When tantalum germanide (Ta5Ge) (Cmmm) (at the lattice parameters of Ta5Sn) is calculated with DFT (PBEsol), the calculated band gap is 0.00 eV.
We ran optB86b-vdW on half-Heusler YPdSb (under biaxial strain of -3.6% in the (001) plane, other dimensions fixed) and found that its calculated band gap is 0.17 eV.